| Formula | Space group | System | experimental value | Method | Remark | Result |
|---|---|---|---|---|---|---|
| Hf2Zr2SeS4Te3 | Pm, monoclinic | - | - | optPBE-vdW | - | formation energy per atom -1.37 eV per atom |
| Pt2Al | Cmc2_1, orthorhombic | at the lattice parameters of Ni2Al | - | r²SCAN+rVV10 | - | D(E) averaged from about 0.2 eV below to about 0.2 eV above EF 0.368 states/eV per atom |
| GaAl2As3 | I-4m2 | at 3 GPa | - | PET-MAD-S 1.6+D3(BJ) (machine-learned potential) | - | atomic volume 21.7 Å3/atom |
| Sr4MgCdP2As2 | Pm | - | - | r2SCAN | - | average of the 3 shortest interatomic distances from the Mg site 2.649 Å |
| Rb2PdF5 | P4/mmm, tetragonal | - | - | HSE12s | - | computed electronic band gap 0.00 eV |
| In5AlP6 | P-4m2, tetragonal | - | - | r2SCAN | - | lowest zone-center optical phonon frequency (negative if imaginary) 50.69 cm⁻¹; average κL at 300 K 31.64 W/(m K); lattice contribution to the thermal conductivity normal to the c axis at 300 K 36.08 W/(m K); average lattice thermal conductivity of the isotopically pure crystal at 300 K 31.78 W/(m K) |
| Y4NS3 | Cmmm, orthorhombic | - | - | r2SCAN | - | D(E) averaged from about 0.2 eV below to about 0.2 eV above EF 0.320 states/eV per atom |
| InGaSTe | Pm, monoclinic | (001) in-plane biaxial strain of -1% | - | PBEsol | doubtful | direction-averaged optical dielectric constant 14.85; n∞ (orientational average) 3.854 |
| LiIn2SbTe2 | I-4m2, tetragonal | (110) in-plane biaxial strain of +1.5% | - | r2SCAN | - | elastic strain energy 1.788 meV per atom; mean in-plane stress (negative in compression) 0.551 GPa |
| CaCuMgSi2 | I-4m2 | on the lattice of CaAgMgSi2 | - | HSE06 | without LO-TO splitting | maximum zone-center phonon frequency (no LO-TO splitting) 412 cm⁻¹ |
| YZrNi4Ga2 | P-6m2, hexagonal | - | - | PBEsol | without LO-TO splitting | maximum zone-center phonon frequency (no LO-TO splitting) 251 cm⁻¹ |
| Sr2MgSe3 | P-3m1, trigonal | - | - | LDA | - | directionally averaged hole effective mass (harmonic mean) 0.360 m0 |
| TiMo3 | Immm, orthorhombic | - | - | EAM (force field) | without LO-TO splitting | maximum zone-center phonon frequency (no LO-TO splitting) 305 cm⁻¹ |
| BeZn2S2Se | P3m1, trigonal | - | - | PET-MAD-S 1.6 (machine-learned potential) | - | atomic volume 18.9 Å3/atom |
| ordered InAs0.8Sb0.2 | R3m, rhombohedral | at 0.5 GPa | - | PBEsol | without LO-TO splitting | maximum zone-center phonon frequency (no LO-TO splitting) 219 cm⁻¹ |
| RuIn3 | P4_2/mnm, tetragonal | +1.6% [110] uniaxial strain | - | PBEsol | - | elastic strain energy 2.300 meV per atom; σ (uniaxial, tension positive) 2.069 GPa |
| InAl3AsSb3 | Amm2, orthorhombic | - | - | PBEsol | - | directionally averaged hole effective mass (harmonic mean) 0.124 m0; Hill shear modulus 28.26 GPa; VRH Young's modulus 72.24 GPa; Poisson's ratio (Hill) 0.278; hardness (Vickers, empirical estimate) 4.268 GPa |
| GeSiO4 | Cmmm | - | - | vdW-DF | - | atomic volume 9.2 Å3/atom |
| VCl3 | R-3c, rhombohedral | - | VCl3 (R-3): formation enthalpy -143 kcal/mol, or -1.55 eV/atom (298 K) | HSE06 | - | formation energy per atom -1.58 eV per atom |
| ScAu2Ga | Fm-3m, cubic | - | - | PET-OMAD-S (machine-learned potential) | without LO-TO splitting | maximum zone-center phonon frequency (no LO-TO splitting) 199 cm⁻¹ |
| Mg2Y6Ga3Si | I4mm, tetragonal | -2.4% (001) biaxial strain, out-of-plane dimension fixed | - | HSE06 | - | D(E) averaged from about 0.4 eV below to about 0.4 eV above EF 0.449 states/eV per atom; elastic strain energy 12.14 meV per atom; mean in-plane stress (negative in compression) -3.550 GPa |
| LaPdAg2 | R3m, rhombohedral | - | - | LDA | - | computed electronic band gap 0.00 eV |
| NbFeSb | F-43m | -3% biaxial strain in the (001) plane, other dimensions held | - | PBEsol | - | elastic strain energy 47.94 meV per atom; mean in-plane stress (negative in compression) -15.76 GPa |
| HfAl2Mn3 | P4/mmm | +3.6% shear strain between [100] and [001] | - | PBEsol+SOC | - | D(E) averaged from about 0.2 eV below to about 0.2 eV above EF 1.050 states/eV per atom; largest local spin magnetic moment μ_spin 2.743 μB; magnitude of the largest atomic orbital magnetic moment 0.033 μB |